the gas-phase ligand exchange Ru(Me-amd)2(CO)2 + AlCl3 → Ru(Me-amd)Cl(CO)2 + Al(Me-amd)Cl2, Me-amd: N,N'-dimethylacetamidinate / transition-state theory with Eckart tunneling on ωB97M-V//ωB97X-D3(BJ) (remark: not checked against measurements; in ωB97M-V at 300 °C it's limited by collisions, so only an upper bound; overstated, as the saddle lies below the reactants; the pair may be trapped as a complex) / log₁₀[k_∞(100 °C)/(cm³ molec⁻¹ s⁻¹)] -9.6 / log₁₀[k_∞(200 °C)/(cm³ molec⁻¹ s⁻¹)] -9.6 / log₁₀[k_∞(300 °C)/(cm³ molec⁻¹ s⁻¹)] -9.6 / log₁₀[k_∞(400 °C)/(cm³ molec⁻¹ s⁻¹)] -9.5
gas-phase reaction Sn(CH₃)₄ + CH₃SH → Sn(CH₃S)(CH₃)₃ + CH₄ / transition-state theory with Eckart tunneling on PW6B95-D3(BJ)//ωB97X-D3(BJ) (remark: the same calculation in ωB97M-V missed its lab check on rates) / log₁₀[k_∞(100 °C)/(cm³ molec⁻¹ s⁻¹)] -35.1 / log₁₀[k_∞(200 °C)/(cm³ molec⁻¹ s⁻¹)] -30.7 / log₁₀[k_∞(300 °C)/(cm³ molec⁻¹ s⁻¹)] -27.7 / log₁₀[k_∞(400 °C)/(cm³ molec⁻¹ s⁻¹)] -25.6
homogeneous gas-phase silylation step CoCl₂ + SiH₂Cl₂ → Co(SiHCl₂)Cl + HCl / transition-state theory with Eckart tunneling on PW6B95-D3(BJ)//ωB97X-D3(BJ) (remark: not checked against measurements) / log₁₀[k_∞(100 °C)/(cm³ molec⁻¹ s⁻¹)] -30.8 / log₁₀[k_∞(200 °C)/(cm³ molec⁻¹ s⁻¹)] -27.0 / log₁₀[k_∞(300 °C)/(cm³ molec⁻¹ s⁻¹)] -24.5 / log₁₀[k_∞(400 °C)/(cm³ molec⁻¹ s⁻¹)] -22.7
the gas-phase ligand exchange Ti(N(CH3)2)3Cp + AlCl3 → Ti(N(CH3)2)3Cl + AlCpCl2 / transition-state theory with Eckart tunneling on PW6B95-D3(BJ)//ωB97X-D3(BJ) (remark: not checked against measurements; a lower saddle may exist; a far lower saddle may exist; the pair may be trapped as a complex; another path may be far faster) / log₁₀[k_∞(100 °C)/(cm³ molec⁻¹ s⁻¹)] -15.8 / log₁₀[k_∞(200 °C)/(cm³ molec⁻¹ s⁻¹)] -15.8 / log₁₀[k_∞(300 °C)/(cm³ molec⁻¹ s⁻¹)] -15.8 / log₁₀[k_∞(400 °C)/(cm³ molec⁻¹ s⁻¹)] -15.8
the gas-phase ligand exchange VCl4 + SiH2Cl2 → VHCl3 + SiHCl3 / transition-state theory with Eckart tunneling on r²SCAN-D4//ωB97X-D3(BJ) (remark: not checked against measurements) / log₁₀[k_∞(100 °C)/(cm³ molec⁻¹ s⁻¹)] -27.4 / log₁₀[k_∞(200 °C)/(cm³ molec⁻¹ s⁻¹)] -24.7 / log₁₀[k_∞(300 °C)/(cm³ molec⁻¹ s⁻¹)] -22.9 / log₁₀[k_∞(400 °C)/(cm³ molec⁻¹ s⁻¹)] -21.6
gas-phase reaction WO(NH₂)₂F₂ + NH₃ → WO(NH₂)₃F + HF / transition-state theory with Eckart tunneling on CCSD(T)//ωB97X-D3(BJ) (remark: the same calculation in ωB97M-V missed its lab check on rates; its basis overbinds saddles with such heavy atoms, so the barrier is probably too low) / log₁₀[k_∞(100 °C)/(cm³ molec⁻¹ s⁻¹)] -19.1 / log₁₀[k_∞(200 °C)/(cm³ molec⁻¹ s⁻¹)] -17.9 / log₁₀[k_∞(300 °C)/(cm³ molec⁻¹ s⁻¹)] -17.1 / log₁₀[k_∞(400 °C)/(cm³ molec⁻¹ s⁻¹)] -16.5
gas-phase oxidative addition of H₂O to IrCl₃ to form IrH(OH)Cl₃ / transition-state theory with Eckart tunneling on PW6B95-D3(BJ)//ωB97X-D3(BJ) (remark: the same calculation in ωB97M-V missed its lab check on rates; may be far slower at low pressure; the pair may be trapped as a complex; strong spin-orbit coupling is left out) / log₁₀[k_∞(100 °C)/(cm³ molec⁻¹ s⁻¹)] -21.7 / log₁₀[k_∞(200 °C)/(cm³ molec⁻¹ s⁻¹)] -20.0 / log₁₀[k_∞(300 °C)/(cm³ molec⁻¹ s⁻¹)] -18.9 / log₁₀[k_∞(400 °C)/(cm³ molec⁻¹ s⁻¹)] -18.0
the gas-phase abstraction W(CH3)6 + OH → W(CH2)(CH3)5 + H2O / transition-state theory with Eckart tunneling on PW6B95-D3(BJ)//ωB97X-D3(BJ) (remark: not checked against measurements; overstated, as the saddle lies below the reactants) / log₁₀[k_∞(100 °C)/(cm³ molec⁻¹ s⁻¹)] -10.5 / log₁₀[k_∞(200 °C)/(cm³ molec⁻¹ s⁻¹)] -11.0 / log₁₀[k_∞(300 °C)/(cm³ molec⁻¹ s⁻¹)] -11.2 / log₁₀[k_∞(400 °C)/(cm³ molec⁻¹ s⁻¹)] -11.4
gas-phase reaction RhCl₃F₃ + HCl → RhCl₄F₂ + HF / transition-state theory with Eckart tunneling on ωB97M-V//ωB97X-D3(BJ) (remark: this method missed its lab check on rates; a ground state's spin is unsure; a species has a lower, rearranged form; overstated, as the saddle lies below the reactants) / log₁₀[k_∞(100 °C)/(cm³ molec⁻¹ s⁻¹)] -9.5 / log₁₀[k_∞(200 °C)/(cm³ molec⁻¹ s⁻¹)] -9.9 / log₁₀[k_∞(300 °C)/(cm³ molec⁻¹ s⁻¹)] -10.3 / log₁₀[k_∞(400 °C)/(cm³ molec⁻¹ s⁻¹)] -10.6
gas-phase reaction Hf(CH3O)(MeCp)2(CH3) + cyclo[CH2SiH2CH2SiH2] → Hf(CH2SiH2CH2SiH2(cyclo[CHCHCHCHC(CH3)]))(CH3O)(MeCp)(CH3), second reactant: a molecular model of a carbosilane ring of two Si; surface modeled: a low-k organosilicate / transition-state theory with Eckart tunneling on PW6B95-D3(BJ)//ωB97X-D3(BJ) (remark: not checked against measurements; another of the model's groups binds in the highest saddle, which may lie too low) / log₁₀[k_∞(100 °C)/(cm³ molec⁻¹ s⁻¹)] -42.5 / log₁₀[k_∞(200 °C)/(cm³ molec⁻¹ s⁻¹)] -36.9 / log₁₀[k_∞(300 °C)/(cm³ molec⁻¹ s⁻¹)] -33.2 / log₁₀[k_∞(400 °C)/(cm³ molec⁻¹ s⁻¹)] -30.6
the gas-phase protolysis TaH2Cp2F + HF → TaHCp2F2 + H2 / transition-state theory with Eckart tunneling on PW6B95-D3(BJ)//ωB97X-D3(BJ) (remark: the same calculation in ωB97M-V missed its lab check on rates) / log₁₀[k_∞(100 °C)/(cm³ molec⁻¹ s⁻¹)] -19.1 / log₁₀[k_∞(200 °C)/(cm³ molec⁻¹ s⁻¹)] -17.9 / log₁₀[k_∞(300 °C)/(cm³ molec⁻¹ s⁻¹)] -17.0 / log₁₀[k_∞(400 °C)/(cm³ molec⁻¹ s⁻¹)] -16.4
the gas-phase protolysis RuF5 + (CH3)3CNH2 → Ru((CH3)3CNH)F4 + HF / transition-state theory with Eckart tunneling on r²SCAN-D4//ωB97X-D3(BJ) (remark: the same calculation in ωB97M-V missed its lab check on rates; in ωB97M-V at 300 °C it's limited by collisions, so only an upper bound; needs a change of spin, so may be far slower; overstated, as the saddle lies below the reactants) / log₁₀ k_∞(100 °C) on the quartet PES (k_∞ in cm³ molecule⁻¹ s⁻¹) -9.5 / log₁₀ k_∞(200 °C) on the quartet PES (k_∞ in cm³ molecule⁻¹ s⁻¹) -9.5 / log₁₀ k_∞(300 °C) on the quartet PES (k_∞ in cm³ molecule⁻¹ s⁻¹) -9.4 / log₁₀ k_∞(400 °C) on the quartet PES (k_∞ in cm³ molecule⁻¹ s⁻¹) -9.4
gas-phase ligand exchange between SnH₃Cl and SiH₄ to form SnH₄ and SiH₃Cl / transition-state theory with Eckart tunneling on r²SCAN-D4//ωB97X-D3(BJ) (remark: not checked against measurements) / log₁₀[k_∞(100 °C)/(cm³ molec⁻¹ s⁻¹)] -32.8 / log₁₀[k_∞(200 °C)/(cm³ molec⁻¹ s⁻¹)] -28.4 / log₁₀[k_∞(300 °C)/(cm³ molec⁻¹ s⁻¹)] -25.5 / log₁₀[k_∞(400 °C)/(cm³ molec⁻¹ s⁻¹)] -23.5
CrO₂Cl₂ + SiF₂ → CrO₂(SiClF₂)Cl (insertion, gas phase) / transition-state theory with Eckart tunneling on PW6B95-D3(BJ)//ωB97X-D3(BJ) (remark: the same calculation in ωB97M-V missed its lab check on rates; may be far slower at low pressure) / log₁₀[k_∞(100 °C)/(cm³ molec⁻¹ s⁻¹)] -15.6 / log₁₀[k_∞(200 °C)/(cm³ molec⁻¹ s⁻¹)] -15.3 / log₁₀[k_∞(300 °C)/(cm³ molec⁻¹ s⁻¹)] -15.1 / log₁₀[k_∞(400 °C)/(cm³ molec⁻¹ s⁻¹)] -14.9
gas-phase abstraction Ir(EtCp)(CO)2 + O → Ir(cyclo[C(CH2CH2)CHCHCHCH])(CO)2 + OH / transition-state theory with Eckart tunneling on r²SCAN-D4//ωB97X-D3(BJ) (remark: not checked against measurements) / log₁₀[k_∞(100 °C)/(cm³ molec⁻¹ s⁻¹)] -9.2 / log₁₀[k_∞(200 °C)/(cm³ molec⁻¹ s⁻¹)] -9.2 / log₁₀[k_∞(300 °C)/(cm³ molec⁻¹ s⁻¹)] -9.2 / log₁₀[k_∞(400 °C)/(cm³ molec⁻¹ s⁻¹)] -9.1
protolytic ligand substitution of HfCl₄(g) with CH₃CH(CH₃)OH(g) that produces Hf(CH₃CH(CH₃)O)Cl₃(g) and releases HCl(g) / transition-state theory with Eckart tunneling on r²SCAN-D4//ωB97X-D3(BJ) (remark: the same calculation in ωB97M-V missed its lab check on rates) / log₁₀[k_∞(100 °C)/(cm³ molec⁻¹ s⁻¹)] -12.8 / log₁₀[k_∞(200 °C)/(cm³ molec⁻¹ s⁻¹)] -13.2 / log₁₀[k_∞(300 °C)/(cm³ molec⁻¹ s⁻¹)] -13.5 / log₁₀[k_∞(400 °C)/(cm³ molec⁻¹ s⁻¹)] -13.6